At the PET-OMat-S (machine-learned potential) level, CaF6Re (R-3) (+2% biaxial strain in the (11-20) plane) (remark: without LO-TO splitting) shows a maximum zone-center phonon frequency (no LO-TO splitting) of 632 cm-1.